[r2SCAN] Na2BaO3 (P63mc): density = 4.10 g/cm^3, E_hull (compound itself excluded from the hull) = 63 meV atom⁻¹, cohesive energy = 3.78 eV/atom
[optB86b-vdW] LaBa2P2 (P-3m1): density = 4.11 g/cm^3, E_hull (compound itself excluded from the hull) = 49 meV atom⁻¹, N(E_F) = 0.50 per eV per atom
[r2SCAN+rVV10] Cs2GeBrCl3 (Cm): density = 3.55 g/cm^3, E_hull (compound itself excluded from the hull) = 9 meV atom⁻¹, cohesive energy = 3.30 eV/atom
[r2SCAN+rVV10] AlVO4 (aluminium orthovanadate) (Cmcm): density = 3.69 g/cm^3, cohesive energy = 6.23 eV/atom
[vdW-DF-cx] 3R-zirconium(II) chloride: density = 4.22 g/cm^3, E_hull (compound itself excluded from the hull) = -125 meV atom⁻¹
[r2SCAN] Li7Si2 (P-3m1): density = 1.31 g/cm^3, E_hull (compound itself excluded from the hull) = 18 meV atom⁻¹, cohesive energy = 2.50 eV/atom, N(E_F) = 0.24 per eV per atom; vs experimental value: Li7Si2 (Pbam): density = 1.292 g/cm³
[r2SCAN] 2H delafossite silver aluminium oxide: density = 6.29 g/cm^3, E_hull (compound itself excluded from the hull) = -59 meV atom⁻¹, cohesive energy = 5.22 eV/atom
[r2SCAN+rVV10] HgLi2Br2 (I4/mmm): density = 5.20 g/cm^3, cohesive energy = 2.69 eV/atom
[r2SCAN] Tl3Lu (Pm-3m): density = 12.67 g/cm^3, E_hull (compound itself excluded from the hull) = 11 meV atom⁻¹, cohesive energy = 2.81 eV/atom, N(E_F) = 0.48 per eV per atom
[r2SCAN+rVV10] Ag2VO4 (I-42m): density = 5.52 g/cm^3, E_hull (compound itself excluded from the hull) = 81 meV atom⁻¹, cohesive energy = 4.56 eV/atom, N(E_F) = 0.34 per eV per atom
[r2SCAN] AlGa3 (Pm-3m): density = 5.72 g/cm^3, cohesive energy = 2.90 eV/atom, N(E_F) = 0.374 per eV per atom
[r2SCAN+rVV10] SrSb3 (Pm-3m): density = 6.58 g/cm^3, E_hull (compound itself excluded from the hull) = 148 meV atom⁻¹, cohesive energy = 3.05 eV/atom, N(E_F) = 0.42 per eV per atom
[r2SCAN] Nb2Zr (P-3m1): density = 7.85 g/cm^3, E_hull (compound itself excluded from the hull) = 71 meV atom⁻¹, cohesive energy = 6.11 eV/atom, N(E_F) = 1.23 per eV per atom
[r2SCAN] Rb4WRe2O12 (P-3m1): density = 4.87 g/cm^3, E_hull (compound itself excluded from the hull) = 24 meV atom⁻¹, cohesive energy = 5.31 eV/atom
[r2SCAN] ZrSc2As (I-4): density = 5.07 g/cm^3, E_hull (compound itself excluded from the hull) = 6 meV atom⁻¹, cohesive energy = 4.98 eV/atom, N(E_F) = 0.83 per eV per atom
[r2SCAN+U] Cr2Li9F15 (P-3): density = 3.06 g/cm^3, E_hull (compound itself excluded from the hull) = 19 meV atom⁻¹
[r2SCAN] ScTh2B6C3 (P6/mmm): density = 7.43 g/cm^3, E_hull (compound itself excluded from the hull) = -53 meV atom⁻¹, cohesive energy = 7.00 eV/atom, N(E_F) = 0.23 per eV per atom
[r2SCAN+rVV10] HfTl2S3 (P21/m): density = 7.54 g/cm^3, E_hull (compound itself excluded from the hull) = -13 meV atom⁻¹, cohesive energy = 4.61 eV/atom
[r2SCAN] BaCsSb (P63/mmc): density = 5.10 g/cm^3, E_hull (compound itself excluded from the hull) = 25 meV atom⁻¹, cohesive energy = 2.74 eV/atom
[PBEsol] Zr2SeS2 (C2/m): density = 5.26 g/cm^3, N(E_F) = 0.43 per eV per atom
[r2SCAN] AcOBr (actinium oxybromide) (P4/nmm): density = 7.61 g/cm^3, E_hull (compound itself excluded from the hull) = -189 meV atom⁻¹, cohesive energy = 5.87 eV/atom; vs experimental value: density = 7.9 g/cm³ (tetragonal, 298 K)
[r2SCAN] Os3Pr2B5 (C2): density = 10.66 g/cm^3, E_hull (compound itself excluded from the hull) = 248 meV atom⁻¹, N(E_F) = 0.38 per eV per atom
[r2SCAN] AlPt5P (P4/mmm): density = 16.40 g/cm^3, E_hull (compound itself excluded from the hull) = -31 meV atom⁻¹, cohesive energy = 5.72 eV/atom, N(E_F) = 0.12 per eV per atom
[r2SCAN] NaPrNi2O6 (R32): density = 6.11 g/cm^3, E_hull (compound itself excluded from the hull) = 155 meV atom⁻¹
[PBE] BePtGe (F-43m): density = 9.78 g/cm^3, E_hull (compound itself excluded from the hull) = 173 meV atom⁻¹, cohesive energy = 4.65 eV/atom, N(E_F) = 0.40 per eV per atom
[PBEsol] PbLu (Cmcm): density = 11.90 g/cm^3, N(E_F) = 0.54 per eV per atom
[r2SCAN] PdNaTe (P4/nmm): density = 6.14 g/cm^3, E_hull (compound itself excluded from the hull) = 106 meV atom⁻¹, cohesive energy = 3.11 eV/atom, N(E_F) = 0.69 per eV per atom
[r2SCAN] Al4GaN5 (P3m1): density = 3.88 g/cm^3, E_hull (compound itself excluded from the hull) = 14 meV atom⁻¹, cohesive energy = 5.54 eV/atom
[r2SCAN] Ba7Be2O6Te3 (R-3m): density = 4.83 g/cm^3, E_hull (compound itself excluded from the hull) = 41 meV atom⁻¹, cohesive energy = 5.13 eV/atom
[r2SCAN+rVV10] KNa2Bi (Fm-3m): density = 4.10 g/cm^3, E_hull (compound itself excluded from the hull) = -19 meV atom⁻¹, cohesive energy = 1.96 eV/atom
[r2SCAN] TaBaO3F (Cmc21): density = 7.07 g/cm^3, E_hull (compound itself excluded from the hull) = 31 meV atom⁻¹, cohesive energy = 6.71 eV/atom
[r2SCAN] Na2CsBN2 (I4/mmm): density = 3.63 g/cm^3, E_hull (compound itself excluded from the hull) = -38 meV atom⁻¹, cohesive energy = 3.74 eV/atom